At the r2SCAN+rVV10 level, C4H10O3S (P2_1/c) shows a mean net atomic charge of C from Bader analysis of 0.19 e, a mean net atomic charge of H from Bader analysis of 0.18 e, a mean net atomic charge of O from Bader analysis of -1.25 e and a mean net atomic charge of S from Bader analysis of 1.22 e. According to r2SCAN, LiMgPdSn (F-43m) has an ε2 at 3 eV excluding the intraband (Drude) term of 19 and an ε2 at 5 eV excluding the intraband (Drude) term of 6.2. At the r2SCAN level, ScMgTl2 (P4/mmm) shows an ε1 at 633 nm of -14 and an optical dielectric constant (imaginary part, 633 nm) of 23. At the r2SCAN level, Li4PTe (P-1) shows an electron effective mass me* along the a direction of 0.088 m0, a conduction-band effective mass at 18° from the c axis of 6.1 m0 and a me* at 6° from the (010) plane normal of 15 m0. At the r2SCAN+U level, Cs2SrCo3F12 (C2/m) shows a ΔHf of -2.79 eV atom⁻¹. At the r2SCAN+rVV10 level, C15H19IN2O4S2 (P1) shows a first-neighbor distance r(H–N) of 1.03 Å, a first-neighbor distance r(C–H) of 1.08 Å, a first-neighbor distance r(C–O) of 1.21 Å, a first-neighbor distance r(C–N) of 1.33 Å, a smallest carbon–carbon separation d_min of 1.36 Å and a first-neighbor distance r(O–S) of 1.44 Å. At the r2SCAN level, gamma′-WCo3 shows a color coordinate L* of 86, a CIELAB a* of 0.00, a CIELAB b* of 1 and a C* (CIELAB color) of 1. According to r2SCAN, CaRuRhC2 (I-4m2) has a number of electrons in occupied 4d states per Ru atom of 6.9, a centroid of the occupied Ru 4d PDOS (EF = 0) of -3.47 eV, a number of electrons in occupied 4d states per Rh atom of 7.8, a centroid of the occupied Rh 4d PDOS (EF = 0) of -3.93 eV, a number of electrons in occupied 2p states per C atom of 3.2 and a centroid of the occupied C 2p PDOS (EF = 0) of -4.73 eV. At the r2SCAN level, BaEuCu2Te2F2 (P4mm) shows an average Bader volume of Ba of 24.5 Å³, an average Bader volume of Eu of 19.7 Å³, an average Bader volume of Cu of 15.2 Å³, an average Bader volume of Te of 34.7 Å³ and an average Bader volume of F of 14.3 Å³. At the r2SCAN level, LaYAc2O6 (P21/c) shows a number of electrons in occupied 5d states per La atom of 1.2, a mean energy of the filled lanthanum 5d states measured from the valence band edge of -1.84 eV, a number of electrons in occupied 4f states per La atom of 0.3, a mean energy of the filled lanthanum 4f states measured from the valence band edge of -0.86 eV, a number of electrons in occupied 4d states per Y atom of 1.2 and a mean energy of the filled yttrium 4d states measured from the valence band edge of -1.78 eV. At the r2SCAN shifted to the HSE06 gap level, SrCa3IrO6 (C2) shows a computed absorption threshold measured from the band-gap energy of 0.02 eV, a lowest photon energy with direct absorption coefficient α_dir ≥ 10 μm⁻¹ of 1.67 eV, a direct absorption coefficient at 589 nm of 5.5 per μm and a limiting efficiency of a 0.5-micrometre-thick solar cell based on the direct absorption spectrum of 24.8 %. At the r2SCAN level, NaGd(NH2)4 (C2/c) shows an E_hull of 0.0 meV/atom, a cohesion energy of 3.65 eV atom⁻¹ and a crystallographic density Dx of 2.94 g/cm^3. At the r2SCAN+U level, KLi2UCl6 (C2/c) shows a valence band edge splitting ΔEv between spin channels of 3.07 eV and an opposite-spin CBM relative to the overall CBM of 0.39 eV. At the r2SCAN level, Ca2IrSn2 (C2/m) shows a second-order elastic constant C44 of 32.0 GPa, a second-order elastic constant C55 of 31.7 GPa, a second-order elastic constant C66 of 24.7 GPa, a second-order elastic constant C15 of 0.6 GPa, a second-order elastic constant C25 of 5.6 GPa and a second-order elastic constant C35 of 2.1 GPa. At the r2SCAN+rVV10 level, TbHoNCl3 (C2/m) shows a mean atomic volume of 22.0 Å^3/atom. At the r2SCAN level, SrYRh4 (F-43m) shows a ΔHf of -0.51 eV atom⁻¹.